First-principles data

Crystal, Space group, Case, Functional, Remark, Result
Hg3ZnTe4, Pm, -2.4% uniaxial strain along [100], r2SCAN, -, first-shell Te bond distance (max.) 2.863 Å; average transverse strain 0.637 %
Hf4CuGeC2, P-6m2, -, PBEsol, without LO-TO splitting, highest Γ-point phonon frequency 581 cm-1
FePt2Zn, P4/mmm, -, SOGGA, -, computed bandgap energy 0.00 eV
YZrAl, P4/nmm, -, HSE06, -, ΔH_f -0.33 eV per atom
AlB2-type scandium diboride, -, -, rVV10, -, DOS within ~0.2 eV of E_F 0.313 states/eV per atom; mean Fermi velocity ⟨v_F⟩ 5.881 10⁵ m/s
PbMgSnS3, Imm2, -, r2SCAN, without LO-TO splitting, highest Γ-point phonon frequency 252 cm-1
TiMoSi3C5, P3m1, "+2% (0001) biaxial strain, out-of-plane dimension fixed", HSE06, -, computed bandgap energy 0.00 eV
HfZrO, P3m1, -, HSE06, -, computed bandgap energy 0.00 eV
AgTlSnCl3F3, P1, -, SevenNet-l3i5 (machine-learned potential), -, arithmetic mean of the Voigt and Reuss shear moduli 3.47 GPa; VRH-averaged elastic modulus E 9.32 GPa; ω_max(Γ) of the simulation cell 471.8 cm-1; ΔH_mix relative to AgTlSnF6 (P312) and AgTlSnCl6 (P312) -12.83 meV atom⁻¹; Poisson's ratio (Voigt–Reuss–Hill average) 0.344; polycrystalline P-wave velocity 1.865 km s⁻¹
TiNbAl4, F-43m, -, SCAN, -, ΔH_f -0.35 eV per atom
Sr2AgO2Br, R-3m, -, GW (G₀W₀@r2SCAN), -, computed direct band gap 4.529 eV
Sr2Ag2PAs, P-6m2, -, PET-OMat-S (machine-learned potential), without LO-TO splitting, highest Γ-point phonon frequency 203 cm-1
ordered Sn0.5Si0.5S2, I-4, -, r2SCAN, -, crystal density 2.997 g/cm³; mean nearest-neighbour (NN) spacing 2.176 Å; unit-cell edge length a 5.746 Å; lattice constant c 9.233 Å; mean distance d_avg of the 4 nearest atoms from the Sn site 2.422 Å
Pd6Ge2Si, P-62m, using the Ni6Ge2Si cell parameters, HSE06, -, DOS within ~0.2 eV of E_F 0.161 states/eV per atom
TaNi2Al, P4/mmm, -, PBEsol, -, compression modulus 200 GPa
NbPtGa, F-43m, -, PET-OMat-S (machine-learned potential), -, arithmetic mean of the Voigt and Reuss shear moduli 57.66 GPa; VRH-averaged elastic modulus E 154.0 GPa; elastic stiffness constant C11 208.5 GPa; elastic stiffness constant C12 129.3 GPa; elastic stiffness constant C44 74.19 GPa; Poisson's ratio (Voigt–Reuss–Hill average) 0.335
lithium hexafluorotantalate (LiTaF6), C2/m, using the LiVF6 cell parameters, HSE06+BSE, -, binding energy of the first direct exciton 3.664 eV; lowest dipole-allowed exciton energy 6.089 eV; index of refraction n at a wavelength of 589 nm accounting for electron-hole attraction 1.565
MgSmZn, P-62m, -, PBEsol, -, DOS within ~0.2 eV of E_F 4.138 states/eV per atom; spin polarization ratio near the Fermi energy 81.56 %; largest atomic spin magnetic moment 5.739 μ_B
Zr2WV3, R-3m, -, HSE06, -, compression modulus 175 GPa
Fr2Mn2BrCl5, Amm2, -, HSE06, not the ground state, computed bandgap energy 4.26 eV
LiZn2GaS4, I-42m, -, SOGGA, -, electron band mass 0.22 m₀
LaAuO2, R-3m, -, r2SCAN, -, crystal density 7.875 g/cm³; mean nearest-neighbour (NN) spacing 2.112 Å; unit-cell edge length a 3.882 Å; lattice constant c 17.83 Å; O-site bond distance averaged over the first neighbor shell 2.001 Å
ordered Mg0.5Hg0.5Te, Pmn21, under an applied pressure of 2 GPa, HSE06, without LO-TO splitting, highest Γ-point phonon frequency 280 cm-1
BaLaPd2Ga2, P-3m1, -, PBEsol, -, DOS within ~0.2 eV of E_F 0.706 states/eV per atom; direction-averaged Drude plasma frequency 4.110 eV; ab-plane unscreened plasma frequency 4.699 eV; (ρλ)_avg over directions 16.68 10⁻¹⁶ Ω m²; basal-plane ρλ 13.13 10⁻¹⁶ Ω m²; c-axis resistivity–mean free path product 36.39 10⁻¹⁶ Ω m²